Calculated properties

formula	case	method	remark	result
3C-SiC	sodium incorporated on the carbon sublattice (Na_C), charge +3, Na relaxed off the site, no free-carrier scattering, 1e20 defects/cm³	PBEsol (partly with r2SCAN force constants) + T-matrix and Boltzmann transport	the same calculation in r2SCAN missed its lab check on dopants that give free carriers; the defect's scattering is probably a little low; from a small supercell, whose images affect the defect strongly; rough, as a distortion around the defect is nearly unstable	lattice thermal conductivity at 300 K (with only the defect's force-constant change) 151 W/(m K)
clean TiO2-terminated (001) surface of tetragonal SrTiO3	etch step *Ti + *OH + HCl(g) → *Ti-Cl + H2O(g) (HCl turning OH into H2O, with its Cl going to Ti; once the site has reacted with 1 HCl), 1.21 nm² cell	ωB97M-V//r2SCAN+rVV10	not checked against measurements; a barrierless path may exist; a better way to the gas may need less; the barrier may be largely the molecule's release from another site	overall barrier (largest rise from any state to a later one, desorption included) 1.36 eV
adsorbed BBr2 on W(110)	-	optB88-vdW//rev-vdW-DF2	the same calculation in rev-vdW-DF2 missed its lab check; some starts fell apart, so it may be short-lived	formation energy (against HBr(g), BH3(g) and H2(g)) -3.39 eV
Si(110), with one H on each top Si atom, after replacing 2.4 H per nm² by Br	removal of one surface atom as SiBr(g), 1.25 nm² cell	RPBE//r2SCAN+rVV10	not checked against measurements; an upper bound	removal energy (at the easiest site found, with any ligands taken from the surface) 4.44 eV
an isolated pair of neutral Pd and Ba atoms	lowest electronic state found, classical scattering by the repulsive part of the potential, by centre-of-mass energy	scalar-relativistic r2SCAN	not checked against measurements	momentum-transfer cross section (at 100 eV) 5.19 Å²; momentum-transfer cross section (at 300 eV) 3.49 Å²; momentum-transfer cross section (at 1000 eV) 2.03 Å²; momentum-transfer cross section (at 3000 eV) 1.10 Å²
dissociation of adsorbed PH into adsorbed H and P on Co(0001)	-	optB88-vdW//rev-vdW-DF2	the same calculation in rev-vdW-DF2 missed its lab check; the path may rise further; only an estimate, as no saddle converged	activation barrier from the adsorbed reactant 0.17 eV
In-Ga-Zn oxide (amorphous, 4:1:1 metal atomic ratio)	In atom (bonded to 5 O; 3.72 Å from the defect) at an O vacancy holding one H (charge +1; as H on metal; the missing O was bonded to 4 In; nearest metals In at 2.0 Å, In at 2.3 Å, In at 2.6 Å, In at 2.6 Å and In at 3.5 Å)	HSE06 on r2SCAN geometries	such values missed their lab check, which had only other elements; a learned potential made the glass	quadrupole coupling C_Q of ¹¹⁵In -91 MHz
amorphous In-Ga-Zn oxide (In:Ga:Zn = 4:2:3)	In atom (bonded to 5 O; 3.58 Å from the defect) at interstitial H (charge +1; as a hydroxyl; nearest metals Zn at 2.4 Å, Zn at 2.5 Å, Zn at 2.6 Å, In at 2.8 Å and In at 3.6 Å)	DFT (r2SCAN)	not checked against measurements; a learned potential made the glass; includes a lasting rearrangement of the glass; without the cell's charged background, about 0.2 eV higher per unit of positive charge; with the core hole its sign may differ	initial-state In 1s binding-energy shift (relative to its element's mean in the defect-free film) 0.10 eV; initial-state In 1s binding-energy shift (relative to the same atom without the defect) -0.18 eV
amorphous Si3N4 with 4.3 NH2 and 4.3 NH per 100 Å² of surface	MoO2Cl2 adsorbed on a full inhibitor layer of butanoic acid (bound by nPrCOOH + NH2* → C4H7O2* + NH3; 4.3 per nm²), 1.16 nm² cell	r2SCAN+rVV10	not checked against measurements; one patch of a glass that a learned potential made; the slab has a lower form	molecular adsorption energy (negative if bound) -0.97 eV
amorphous Ta2O5 with 4.7 OH per nm²	reaction [C5H7O2]* + HfCl4 → Cl* + [C5H7O2]HfCl3* at a full inhibitor layer of acetylacetone (enol) (bound by Hacac + OH* → C5H7O2* + H2O; 3.1 per nm²), 1.27 nm² cell, gas at 10 Pa	transition-state theory on r2SCAN+rVV10	not checked against measurements; from a constrained structure, not a true saddle; in the adsorbed product the ligand only bridges to the surface; one patch of a glass that a learned potential made; the product can fall back, so it assumes a further step that takes 1 s; the slab has a lower form; the top may be a constrained point on the way into the layer; with estimated vibrations	log10 of the net rate per site in s⁻¹, ignoring competing reactions (150 °C) -7.8; log10 of the net rate per site in s⁻¹, ignoring competing reactions (250 °C) -6.3; log10 of the net rate per site in s⁻¹, ignoring competing reactions (350 °C) -5.3
acid hydrolysis of the P–O bond in PO(OH)2-OPO(OH)2 (a cluster model of phosphosilicate glass) by H3O⁺ in aqueous solution	3 further explicit waters, etchant at 1 mol/L, associative path	r2SCAN-D4/SMD//B3LYP-D4	this method missed its lab check; the change with temperature is unreliable; probably too high, as the hydronium must stay beside the bond	log10 of the Eyring rate per bond in s⁻¹ (80 °C, 1 mol/L of etchant) 0.0; log10 of the Eyring rate per bond in s⁻¹ (160 °C, 1 mol/L of etchant) 1.3
α-Al2O3	iron incorporated on the aluminum sublattice (Fe_Al), net spin 4 μB at charge +1 and 5 μB at charge 0, in a metastable form at charge +1	DFT (r2SCAN)	this method missed its lab check	transition level above valence band (+1/0) 0.92 eV; transition level below conduction band (+1/0) 6.23 eV